Crystal & Symmetry & Theory & Remark & Result \\
\hline
SrPt3O6 & Cmmm & DFT (r2SCAN) & - & G 65 GPa; Young's modulus (Y) 176 GPa \\
RbNi14Cu7Zn5Te2 & P4mm & DFT (r2SCAN) & - & G 44 GPa; Young's modulus (Y) 116 GPa \\
Ga2SnO4 & Ama2 & DFT (r2SCAN) & - & bulk modulus B0 61 GPa \\
Cs4RbTh10Ga24 & Pmm2 & r2SCAN+rVV10 & - & volume 28.9 Å3/atom \\
orthorhombic antiperovskite Ba3SiO & - & DFT (r2SCAN) & - & magnetization M 0.00 μ_B/atom \\
HfZn4P4 & P-3m1 & r2SCAN+rVV10 & - & crystallographic density Dx 5.66 g/cm3; energy of cohesion 3.50 eV per atom; DOS at EF 0.228 per eV per atom \\
Na2HgSiSe4 & I-4 & r2SCAN+rVV10 & - & enthalpy of formation -0.78 eV per atom \\
GdFeSc30Te16Se32 & Pmm2 & r2SCAN+rVV10 & the magnetic order is undecided & largest atomic magnetic moment 7.00 Bohr magnetons; magnetic polarization J 0.07 T; lowest energy among non-FM spin configurations, referenced to FM 0.0 meV per magnetic atom \\
BeSiSb2 & I-42d & hybrid DFT (HSE06) & - & computed lowest direct bandgap 1.33 eV \\
Ag3VTe4 & P-43m & r2SCAN+rVV10 & - & volume 31.6 Å3/atom \\
Ti3Si2 & P63mc & DFT (r2SCAN) & - & bulk modulus B0 147 GPa \\
Li5Ba6Cu5MgGe4Si2S24 & P1 & DFT (r2SCAN) & - & crystallographic density Dx 3.58 g/cm3; E_compound − E_competing phases 17 meV atom⁻¹; energy of cohesion 4.20 eV per atom \\
Ca2Mg2Ta2O9 & P-3c1 & hybrid DFT (HSE06) & - & computed band gap Eg 6.12 eV \\
LiInSeS & C2/m & r2SCAN+rVV10 & - & enthalpy of formation -1.03 eV per atom \\
CuGa & P63/mmc & r2SCAN+rVV10 & - & crystallographic density Dx 8.28 g/cm3; E_compound − E_competing phases 101 meV atom⁻¹; energy of cohesion 3.60 eV per atom; DOS at EF 0.23 per eV per atom \\
Ti11Hg2Pb2B16 & P-6m2 & DFT (r2SCAN) & - & magnetization M 0.00 μ_B/atom \\